Relaxed structures from a DFT study of a Ga dangling bond (backed by three As) near the interface of Al2O3 on In0.5Ga0.5As(110)

They can include metastable forms and reference structures, such as a clean host or a free molecule. Learned potentials proposed many of the starting structures, and made any amorphous part.

A reaction's end (Al60As54Ga30H5In24O91, net moment 1 μB), relaxed in r2SCAN:
264
Lattice="11.849 0 0 0 12.4576 0 0.4713 -0.3127 30.4117" pbc="T T T"
As 1.806 4.385 -0.001
As 7.37 8.502 0.161
As 1.466 8.583 0.154
As 1.698 0.264 0.256
As 7.266 4.807 0.324
Ga 2.993 6.669 0.369
Ga 9.235 1.851 0.501
Ga 8.887 6.706 0.623
Ga 2.95 2.36 0.722
Ga 8.952 10.188 0.724
Ga 2.776 10.563 0.692
As 7.714 12.372 0.731
H 8.582 0.101 1.971
In 0.31 4.3 2.225
In 6.076 8.415 2.437
In 0.245 0.088 2.45
As 10.436 6.323 2.484
As 4.377 6.426 2.481
In 0.216 8.406 2.454
As 4.393 10.439 2.545
As 10.549 2.21 2.589
As 4.482 2.252 2.614
In 5.99 4.373 2.592
As 10.464 10.461 2.62
In 5.896 0.079 2.659
As 1.707 4.283 4.503
As 7.661 8.402 4.546
As 1.745 0.095 4.61
As 7.635 0.105 4.64
Ga 9.044 2.174 4.601
As 7.682 4.263 4.582
Ga 9.055 6.338 4.586
Ga 3.09 6.354 4.587
As 1.713 8.401 4.605
Ga 3.081 10.466 4.648
Ga 9.019 10.483 4.634
Ga 3.068 2.206 4.664
In 0.133 4.231 6.617
In 0.131 0.085 6.676
In 6.06 0.09 6.744
As 4.455 2.166 6.722
As 10.377 2.157 6.689
In 6.078 4.23 6.684
As 4.464 6.297 6.65
As 10.378 6.301 6.68
In 0.108 8.386 6.674
In 6.081 8.362 6.655
As 4.485 10.447 6.676
As 10.372 10.471 6.697
As 1.707 4.208 8.731
Ga 3.085 6.279 8.72
As 1.72 8.359 8.739
As 7.667 8.352 8.749
Ga 3.097 10.431 8.729
As 1.727 0.052 8.758
As 7.655 0.064 8.816
Ga 3.08 2.14 8.798
Ga 9.028 2.134 8.783
As 7.658 4.202 8.781
Ga 9.028 6.277 8.777
Ga 9.015 10.444 8.766
As 4.459 6.243 10.776
In 6.063 8.309 10.828
In 11.987 8.338 10.844
As 4.488 10.402 10.763
As 10.369 10.411 10.827
In 6.046 0.046 10.898
In 11.986 0.029 10.852
As 4.439 2.106 10.885
As 10.378 2.107 10.863
In 6.057 4.17 10.87
In 11.994 4.169 10.855
As 10.391 6.248 10.862
Ga 3.116 6.227 12.845
Ga 3.17 10.378 12.837
Ga 8.928 10.403 12.847
As 1.762 -0.035 12.918
Ga 8.992 2.083 12.94
As 1.77 4.144 12.928
Ga 9.013 6.225 12.942
As 1.766 8.315 12.895
As 7.624 8.279 12.934
As 7.6 0.04 13.002
Ga 3.118 2.055 13.004
As 7.617 4.163 12.986
As 4.593 10.422 14.846
In 11.857 -0.09 14.87
As 10.459 2.077 14.944
As 10.267 10.315 14.868
In 12.052 4.125 15.024
As 4.382 6.19 14.959
As 10.451 6.207 14.986
In 6.012 8.239 15.027
In 11.97 8.363 14.951
In 5.999 4.109 15.091
As 4.453 2.015 15.151
In 6.251 0.021 15.309
Ga 2.625 6.437 16.694
Ga 3.068 10.332 16.733
As 1.607 -0.108 16.929
Ga 8.923 10.267 16.948
Ga 2.798 2.006 17.028
As 7.909 3.869 16.955
Ga 9.027 6.044 16.994
As 7.567 8.07 17.167
As 1.434 8.496 17.151
Ga 9.556 1.829 17.251
As 1.496 4.238 17.316
As 7.823 0.003 17.453
H 4.056 10.483 17.96
H 7.144 4.014 18.252
O 3.591 6.567 18.34
O 10.32 9.931 18.309
O 10.811 2.75 18.446
O 3.396 1.383 18.908
O 9.975 5.491 18.858
O 10.447 0.404 19.098
Al 11.33 4.371 19.096
O 4.991 3.983 19.167
Al 10.969 11.274 19.25
Al 2.094 0.072 19.302
Al 3.796 5.205 19.411
Al 3.847 7.769 19.6
Al 7.023 8.38 19.634
O 5.143 8.954 19.594
Al 9.727 9.028 19.74
O 8.04 9.806 19.695
O 0.785 11.104 19.748
O 8.738 7.588 19.881
Al 11.15 1.748 19.976
Al 4.016 2.602 20.014
O 6.258 11.48 20.09
O 2.777 4.005 20.241
O 1.096 1.287 20.292
Al 8.989 5.953 20.255
O 3.186 11.197 20.264
Al 6.239 3.935 20.439
O 0.699 5.606 20.421
O 2.278 8.282 20.366
Al 4.841 10.537 20.36
O 5.926 2.217 20.468
O 7.342 5.308 20.549
O 4.51 6.421 20.543
Al 1.871 10.029 20.564
O 10.911 3.524 20.737
O 11.266 8.452 20.688
Al 6.297 0.585 20.796
O 10.059 10.652 20.803
Al 8.085 11.108 20.8
Al 0.769 7.303 20.904
O 8.027 0.431 21.146
O 6.681 7.875 21.414
Al 1.659 4.522 21.509
Al 5.916 6.254 21.638
O 10.658 1.127 21.726
O 3.532 2.055 21.691
Al 1.844 1.685 21.829
O 9.815 5.85 21.875
O 5.449 4.437 21.955
Al 11.167 9.858 22.015
O 5.204 0.304 22.097
O 4.951 10.091 22.133
Al 10.181 4.111 22.246
O 1.181 9.875 22.187
Al 8.993 1.331 22.256
O 7.743 10.37 22.421
O 1.131 3.111 22.544
O 8.703 3.067 22.618
Al 6.419 9.157 22.596
O 2.622 5.358 22.725
O 0.553 6.989 22.709
O 1.404 0.392 22.988
Al 4.8 1.874 23.014
Al 10.612 7.064 23.016
Al 11.452 0.333 23.088
O 5.178 6.54 23.208
O 10.424 8.79 23.232
O 11.025 11.152 23.335
Al 4.744 11.505 23.278
Al 4.326 4.948 23.376
O 8.918 0.352 23.731
O 11.1 4.268 23.726
Al 1.962 9.576 23.757
O 6.429 1.871 23.892
Al 1.938 6.528 23.909
O 2.873 8.084 23.882
O 4.234 3.317 24.05
Al 7.955 11.291 23.957
Al 7.544 3.222 24.128
O 4.09 0.648 24.202
O 6.085 8.673 24.248
O 3.198 10.808 24.19
O 6.261 11.596 24.2
Al 0.453 2.881 24.322
O 11.154 1.459 24.405
Al 2.346 0.404 24.526
Al 4.502 7.557 24.493
O 10.065 6.592 24.616
O 6.808 4.648 24.69
Al 10.728 9.963 24.655
O 3.605 5.909 24.923
O 2.033 2.094 24.979
O 0.693 9.591 24.953
O 8.875 10.207 24.985
Al 9.462 1.205 25.246
Al 5.97 0.558 25.303
Al 11.181 5.215 25.259
O 0.845 6.284 25.345
O 8.794 2.861 25.356
Al 3.661 2.663 25.576
O 12.06 3.737 25.871
O 7.704 0.424 25.988
Al 6.521 8.429 25.962
O 7.475 6.911 26.101
Al 3.341 10.87 26.084
O 2.063 12.12 26.09
Al 9.228 6.933 26.15
Al 6.774 5.228 26.314
O 4.829 8.034 26.256
O 4.947 11.436 26.304
O 5.034 1.76 26.36
O 10.787 10.26 26.445
Al 3.729 5.496 26.646
O 2.965 3.872 26.731
O 10.136 5.54 26.762
Al 0.717 9.837 26.812
Al 8.961 10.029 26.799
O 10.04 1.357 26.904
O 2.556 9.539 26.914
O 7.119 9.755 26.951
Al 1.124 6.73 27.075
Al 8.964 2.992 27.166
O 5.316 5.33 27.191
Al 1.297 3.596 27.271
O 9.417 8.289 27.258
O 2.808 6.826 27.352
O 7.682 4.221 27.47
O 12.106 8.172 27.563
Al 5.758 10.711 27.709
Al 7.933 0.299 27.752
O 0.935 1.904 27.833
Al 3.836 8.309 27.838
Al 1.763 0.235 27.863
O 0.678 5.203 27.924
O 0.572 11.325 27.994
O 9.059 11.404 27.971
Al 4.966 1.145 28.086
O 3.412 0.483 28.213
Al 11.078 1.783 28.246
O 6.292 -0.152 28.311
O 8.027 1.951 28.331
O 10.373 3.435 28.348
Al 10.811 5.142 28.354
O 4.682 9.685 28.546
Al 10.636 8.204 28.593
Al 10.755 11.364 28.674
Al 6.896 3.245 28.834
H 5.038 6.37 28.792
O 5.378 2.491 29.095
O 10.474 6.564 29.336
O 4.508 7.048 29.25
O 10.797 0.544 29.442
O 10.576 9.755 29.463
H 6.677 5.539 30.396

A reaction's end (Al60As54Ga30H5In24O91, net moment 1 μB), relaxed in r2SCAN:
264
Lattice="11.849 0 0 0 12.4576 0 0.4713 -0.3127 30.4117" pbc="T T T"
As 1.655 4.238 0.202
As 1.58 8.4 0.205
As 7.349 8.441 0.19
As 1.641 0.147 0.3
As 7.633 4.392 0.461
Ga 9.139 2.34 0.627
Ga 8.825 6.572 0.618
Ga 8.919 10.254 0.604
As 7.839 0.085 0.717
Ga 2.746 10.478 0.833
Ga 2.826 2.21 0.921
Ga 2.723 6.348 0.921
H 8.706 0.158 1.957
In 0.185 4.254 2.445
In 0.132 0.07 2.462
As 10.38 6.326 2.53
In 0.18 8.376 2.478
In 6.067 8.398 2.48
In 5.972 0.042 2.582
In 6.056 4.276 2.552
As 4.444 6.335 2.644
As 4.409 10.425 2.617
As 10.399 10.41 2.576
As 4.491 2.186 2.677
As 10.452 2.189 2.714
As 1.693 0.061 4.611
As 1.707 4.239 4.613
As 7.648 4.223 4.639
Ga 9.019 6.296 4.634
As 1.704 8.36 4.624
As 7.636 8.364 4.592
Ga 8.998 10.445 4.638
As 7.615 0.063 4.656
Ga 3.059 2.147 4.718
Ga 9.01 2.139 4.721
Ga 3.081 6.301 4.718
Ga 3.053 10.446 4.695
In 0.114 0.047 6.704
In 0.108 4.191 6.7
In 6.053 4.191 6.731
As 10.359 6.265 6.716
In 6.055 8.345 6.696
In 11.943 8.348 6.694
As 4.452 10.42 6.72
As 10.357 10.431 6.702
In 6.048 0.045 6.757
As 4.44 2.12 6.77
As 10.362 2.115 6.783
As 4.457 6.269 6.75
As 1.706 0.021 8.787
As 7.637 0.028 8.838
Ga 3.062 2.105 8.838
As 1.695 4.176 8.794
As 7.64 4.167 8.822
Ga 9.007 6.244 8.807
Ga 3.058 6.253 8.79
As 1.694 8.33 8.77
As 7.654 8.324 8.776
Ga 3.07 10.4 8.77
Ga 9.002 10.414 8.777
Ga 9.009 2.098 8.85
As 4.449 6.221 10.823
As 4.471 10.374 10.793
As 10.35 10.388 10.841
In 6.029 0.016 10.916
In 11.965 0.004 10.876
As 4.428 2.078 10.913
As 10.359 2.08 10.92
In 6.04 4.145 10.905
In 11.97 4.143 10.901
As 10.371 6.222 10.888
In 6.049 8.288 10.851
In 11.962 8.314 10.869
As 1.752 -0.054 12.931
Ga 3.101 6.21 12.876
As 1.749 8.294 12.914
Ga 3.152 10.356 12.861
Ga 8.907 10.388 12.856
As 7.579 0.02 13.021
Ga 3.106 2.036 13.023
Ga 8.97 2.064 12.981
As 1.761 4.125 12.957
As 7.598 4.145 13.019
Ga 8.991 6.205 12.96
As 7.609 8.263 12.953
In 11.843 -0.1 14.869
As 10.255 10.306 14.867
As 4.571 10.409 14.87
As 10.448 2.063 14.97
In 12.037 4.114 15.041
As 4.369 6.183 14.983
As 10.436 6.191 14.992
In 5.996 8.232 15.04
In 11.946 8.35 14.957
In 5.985 4.102 15.126
As 4.444 2.007 15.161
In 6.231 0.007 15.321
Ga 2.603 6.449 16.694
Ga 3.03 10.325 16.742
As 1.59 -0.101 16.927
Ga 8.92 10.268 16.944
Ga 2.788 2.011 17.022
As 7.909 3.851 16.972
Ga 9.021 6.032 16.998
As 7.57 8.068 17.159
As 1.394 8.493 17.161
Ga 9.565 1.796 17.276
As 1.493 4.245 17.322
As 7.811 -0.008 17.455
H 4.006 10.47 17.981
H 7.164 3.998 18.282
O 3.581 6.599 18.329
O 10.329 9.95 18.301
O 10.808 2.768 18.441
O 9.977 5.506 18.841
O 3.397 1.401 18.89
O 10.453 0.428 19.067
O 4.985 4.012 19.133
Al 11.333 4.388 19.078
Al 10.983 11.297 19.23
Al 2.099 0.091 19.291
Al 3.793 5.232 19.393
Al 3.854 7.798 19.587
Al 7.036 8.404 19.605
O 5.152 8.979 19.571
Al 9.74 9.053 19.735
O 8.055 9.828 19.69
O 0.794 11.126 19.742
O 8.755 7.612 19.856
Al 11.157 1.77 19.962
Al 4.021 2.628 19.987
O 6.27 11.502 20.067
O 2.779 4.029 20.223
Al 8.996 5.98 20.237
O 1.1 1.31 20.272
Al 4.85 10.563 20.33
O 3.194 11.23 20.262
O 5.932 2.241 20.416
Al 6.246 3.958 20.392
O 0.708 5.644 20.411
O 2.288 8.316 20.362
O 7.346 5.336 20.523
O 4.518 6.445 20.521
Al 1.881 10.06 20.565
O 10.924 3.554 20.724
O 11.266 8.476 20.697
Al 6.308 0.613 20.756
O 10.075 10.687 20.792
Al 8.105 11.145 20.779
Al 0.78 7.335 20.898
O 8.038 0.469 21.115
O 6.696 7.896 21.378
Al 1.662 4.549 21.488
Al 5.936 6.271 21.598
O 10.66 1.15 21.7
O 3.542 2.079 21.663
Al 1.855 1.711 21.804
O 5.458 4.447 21.916
O 9.817 5.885 21.858
Al 11.169 9.893 22.017
O 5.222 0.337 22.064
O 4.973 10.118 22.101
Al 8.996 1.365 22.233
Al 10.189 4.147 22.227
O 1.181 9.906 22.182
O 7.775 10.409 22.403
O 1.141 3.135 22.517
Al 6.453 9.197 22.543
O 8.713 3.101 22.599
O 2.629 5.38 22.703
O 0.562 7.019 22.706
O 1.405 0.423 22.965
Al 4.813 1.9 22.985
Al 10.62 7.103 22.994
Al 11.452 0.367 23.07
O 5.196 6.547 23.166
O 10.43 8.827 23.237
Al 4.758 11.537 23.24
Al 4.337 4.963 23.336
O 11.039 11.187 23.342
O 8.932 0.385 23.706
O 11.122 4.312 23.695
Al 1.965 9.596 23.745
O 2.885 8.107 23.839
O 6.437 1.896 23.866
Al 1.953 6.55 23.892
Al 7.971 11.328 23.948
O 4.243 3.34 24.022
Al 7.548 3.246 24.107
O 4.091 0.674 24.161
O 6.135 8.685 24.179
O 3.209 10.829 24.15
O 6.272 11.622 24.166
Al 0.459 2.914 24.282
O 11.156 1.501 24.377
Al 4.523 7.584 24.417
Al 2.35 0.446 24.497
O 10.089 6.614 24.594
O 6.801 4.664 24.676
Al 10.741 10.006 24.67
O 3.622 5.937 24.895
O 0.688 9.602 24.946
O 2.037 2.132 24.952
O 8.905 10.247 24.986
Al 9.463 1.241 25.228
Al 11.214 5.254 25.235
Al 5.975 0.576 25.29
O 8.796 2.9 25.337
O 0.892 6.308 25.355
Al 3.671 2.681 25.547
O 12.072 3.767 25.829
Al 6.55 8.447 25.885
O 7.713 0.443 25.954
Al 3.367 10.918 26.025
O 7.498 6.928 26.07
Al 9.253 6.94 26.127
O 4.852 8.066 26.146
O 2.105 12.168 26.066
O 5.031 1.783 26.332
Al 6.808 5.244 26.297
O 4.969 11.491 26.255
O 10.813 10.313 26.502
Al 3.744 5.502 26.606
O 2.978 3.889 26.709
O 10.198 5.581 26.747
O 2.613 9.518 26.783
Al 0.774 9.801 26.793
Al 8.941 10.034 26.794
O 10.033 1.379 26.883
O 7.109 9.757 26.911
Al 1.181 6.71 27.101
Al 8.987 3.017 27.151
Al 1.295 3.57 27.212
O 5.339 5.381 27.167
O 9.441 8.3 27.221
O 2.879 6.837 27.395
O 7.728 4.289 27.48
O 12.149 8.155 27.564
Al 7.968 0.336 27.727
Al 3.874 8.399 27.663
Al 5.779 10.776 27.662
O 0.94 1.91 27.815
Al 1.783 0.237 27.864
O 0.733 5.176 27.932
O 9.025 11.39 27.943
O 0.733 11.21 27.968
Al 4.978 1.219 28.085
O 3.423 0.542 28.243
O 6.307 -0.098 28.278
Al 11.068 1.746 28.282
O 8.032 1.991 28.294
O 10.404 3.442 28.297
Al 10.85 5.136 28.341
H 5.261 6.436 28.367
O 4.673 9.752 28.456
Al 10.822 11.288 28.477
Al 10.648 8.173 28.57
Al 6.951 3.31 28.867
O 4.929 7.237 28.877
O 5.413 2.59 29.039
O 10.932 0.373 29.273
O 10.468 6.544 29.328
H 5.687 7.695 29.29
O 10.567 9.729 29.404

A reaction's end (Al60As54Ga30H5In24O91, net moment 1 μB), relaxed in r2SCAN:
264
Lattice="11.849 0 0 0 12.4576 0 0.4713 -0.3127 30.4117" pbc="T T T"
As 1.362 3.845 0.027
As 7.364 8.308 0.196
As 1.401 8.525 0.187
As 1.563 0.021 0.312
Ga 3.142 6.84 0.266
As 7.821 4.178 0.383
Ga 9.076 1.918 0.605
Ga 8.889 6.471 0.626
Ga 8.926 10.09 0.693
Ga 2.695 10.437 0.834
As 7.701 12.326 0.775
Ga 2.71 2.053 0.858
H 8.496 12.343 2.065
In 0.185 4.173 2.359
In 6.086 4.271 2.399
As 4.43 6.325 2.4
As 10.412 6.252 2.543
In 0.205 8.303 2.499
In 6.105 8.322 2.503
In 0.129 12.416 2.509
As 10.444 2.082 2.622
As 4.425 2.216 2.575
As 4.397 10.337 2.583
As 10.387 10.317 2.644
In 5.817 0.035 2.664
As 1.702 4.197 4.531
Ga 3.122 6.251 4.542
As 1.715 0.011 4.615
Ga 8.954 2.087 4.625
As 7.604 4.179 4.564
Ga 9.016 6.231 4.619
As 1.732 8.3 4.614
As 7.644 8.308 4.615
As 7.558 0.017 4.656
Ga 3.055 2.121 4.667
Ga 3.066 10.388 4.673
Ga 8.965 10.401 4.663
In 0.114 4.158 6.64
As 4.435 6.216 6.65
In 0.109 0.02 6.691
As 4.426 2.09 6.733
As 10.346 2.087 6.682
In 6.047 4.156 6.688
As 10.355 6.222 6.697
In 6.038 8.286 6.695
In 11.945 8.302 6.671
As 4.452 10.375 6.707
As 10.361 10.397 6.696
In 6.024 0.013 6.776
Ga 3.057 6.217 8.723
As 1.692 8.296 8.748
As 1.701 -0.005 8.772
As 7.645 0.001 8.825
Ga 3.056 2.079 8.809
Ga 9.013 2.075 8.788
As 1.684 4.145 8.75
As 7.637 4.139 8.78
Ga 9.007 6.214 8.793
As 7.65 8.291 8.766
Ga 3.064 10.369 8.751
Ga 9.004 10.379 8.77
As 4.444 6.197 10.774
In 6.045 8.264 10.845
As 4.471 10.356 10.773
As 10.354 10.364 10.831
In 6.032 0 10.905
In 11.966 -0.015 10.867
As 4.426 2.06 10.886
As 10.359 2.061 10.874
In 6.043 4.124 10.874
In 11.974 4.123 10.874
As 10.372 6.2 10.872
In 11.967 8.288 10.855
Ga 3.109 6.193 12.849
Ga 3.158 10.344 12.847
Ga 8.913 10.371 12.848
As 1.754 -0.066 12.922
As 1.761 4.112 12.935
Ga 8.994 6.19 12.95
As 7.611 8.248 12.944
As 1.756 8.278 12.897
As 7.587 0.007 13.005
Ga 3.11 2.025 13.006
Ga 8.979 2.052 12.957
As 7.602 4.129 12.99
In 11.853 -0.105 14.871
In 11.949 8.334 14.942
As 10.264 10.298 14.859
As 4.579 10.401 14.856
As 10.451 2.057 14.963
In 12.043 4.107 15.032
As 4.381 6.172 14.961
As 10.433 6.18 14.986
In 6.006 8.223 15.041
As 4.454 2.006 15.144
In 6.007 4.095 15.111
In 6.237 0.004 15.307
Ga 2.625 6.448 16.691
Ga 3.035 10.318 16.729
As 1.614 -0.094 16.922
Ga 8.922 10.264 16.936
Ga 2.806 2.024 17.017
As 7.921 3.842 16.971
Ga 9.021 6.028 17.003
As 1.401 8.486 17.142
As 7.572 8.065 17.172
Ga 9.595 1.781 17.297
As 1.505 4.253 17.31
As 7.816 -0.012 17.442
H 4.011 10.44 17.968
H 7.141 3.999 18.258
O 3.596 6.61 18.334
O 10.332 9.964 18.291
O 10.829 2.792 18.447
O 3.414 1.422 18.891
O 9.98 5.517 18.852
O 10.481 0.454 19.041
O 4.995 4.035 19.147
Al 11.351 4.413 19.09
Al 10.988 11.313 19.219
Al 2.117 0.109 19.29
Al 3.804 5.254 19.413
Al 3.868 7.816 19.589
Al 7.041 8.412 19.632
O 5.167 8.996 19.582
Al 9.745 9.069 19.729
O 8.056 9.84 19.686
O 0.8 11.145 19.734
O 8.762 7.628 19.878
Al 11.19 1.788 19.961
Al 4.033 2.649 19.993
O 6.276 11.525 20.072
O 2.782 4.048 20.227
O 3.206 11.245 20.248
O 1.129 1.325 20.281
Al 9.002 5.993 20.251
Al 4.862 10.581 20.341
O 5.951 2.264 20.422
Al 6.25 3.983 20.414
O 0.714 5.662 20.405
O 2.298 8.332 20.35
O 7.353 5.353 20.543
O 4.527 6.471 20.537
Al 1.891 10.075 20.549
O 10.965 3.567 20.733
O 11.288 8.504 20.671
Al 6.323 0.636 20.766
O 10.078 10.705 20.777
Al 8.101 11.151 20.783
Al 0.79 7.354 20.897
O 8.057 0.478 21.107
O 6.697 7.915 21.41
Al 1.661 4.567 21.494
Al 5.936 6.291 21.635
O 10.696 1.148 21.69
O 3.563 2.111 21.677
Al 1.879 1.731 21.818
O 5.446 4.473 21.928
O 9.836 5.893 21.863
Al 11.187 9.912 21.991
O 5.239 0.366 22.074
O 4.971 10.143 22.11
Al 9.033 1.36 22.22
Al 10.218 4.159 22.233
O 1.2 9.927 22.169
O 7.764 10.426 22.408
O 1.156 3.15 22.533
O 8.755 3.094 22.582
Al 6.442 9.214 22.578
O 2.623 5.405 22.708
O 0.57 7.041 22.703
O 1.443 0.441 22.981
Al 4.832 1.934 23.003
Al 10.63 7.114 23.002
Al 11.492 0.376 23.067
O 5.194 6.566 23.206
O 10.439 8.842 23.202
Al 4.763 11.563 23.247
O 11.053 11.2 23.315
Al 4.315 4.996 23.35
O 8.95 0.394 23.699
O 11.137 4.337 23.71
Al 1.981 9.628 23.736
O 2.895 8.14 23.848
O 6.455 1.929 23.882
Al 1.96 6.581 23.911
O 4.267 3.379 24.049
Al 7.969 11.348 23.955
Al 7.606 3.255 24.085
O 4.116 0.693 24.167
O 6.101 8.719 24.22
O 3.225 10.849 24.174
O 6.271 11.64 24.176
Al 0.48 2.938 24.307
O 11.188 1.509 24.376
Al 2.383 0.475 24.522
Al 4.516 7.605 24.469
O 6.978 4.739 24.598
O 10.1 6.661 24.611
Al 10.745 10.004 24.628
O 3.578 5.977 24.913
O 0.718 9.646 24.937
O 2.066 2.161 24.974
O 8.893 10.251 24.968
Al 9.502 1.234 25.219
Al 11.216 5.288 25.248
Al 5.966 0.597 25.291
O 8.838 2.884 25.326
O 0.877 6.352 25.362
Al 3.689 2.757 25.588
O 7.724 0.435 25.939
O 12.074 3.795 25.854
Al 6.544 8.488 25.933
O 7.512 6.985 26.075
Al 9.263 6.998 26.15
Al 3.37 10.905 26.05
O 2.115 12.176 26.086
Al 6.851 5.277 26.231
O 4.842 8.098 26.217
O 5.024 1.8 26.345
O 4.96 11.521 26.276
O 10.801 10.281 26.411
Al 3.762 5.557 26.645
O 2.964 3.938 26.745
O 10.197 5.62 26.757
Al 0.711 9.889 26.803
Al 8.993 10.078 26.789
O 10.067 1.364 26.88
O 2.56 9.6 26.906
O 7.143 9.819 26.923
O 5.36 5.264 27.007
Al 9.001 3.047 27.122
Al 1.167 6.775 27.101
Al 1.298 3.626 27.251
O 9.434 8.339 27.283
O 7.767 4.323 27.442
O 2.857 6.878 27.408
O 12.132 8.219 27.581
Al 7.962 0.361 27.701
Al 5.797 10.808 27.666
Al 1.791 0.289 27.821
O 0.932 1.915 27.767
Al 3.872 8.4 27.783
O 0.726 5.236 27.945
O 0.531 11.424 27.983
O 9.078 11.453 27.974
Al 4.975 1.251 28.097
Al 11.088 1.818 28.227
O 8.044 2.013 28.248
O 6.317 -0.063 28.285
O 3.404 0.604 28.3
O 10.412 3.472 28.293
Al 10.849 5.179 28.345
O 4.716 9.784 28.475
Al 10.657 8.228 28.61
Al 10.738 11.453 28.75
Al 6.959 3.353 28.798
O 5.437 2.623 29.031
O 4.624 7.31 29.187
O 10.492 6.578 29.352
O 10.691 0.679 29.493
H 5.433 7.745 29.499
O 10.57 9.795 29.479
H 3.031 4.999 30.317
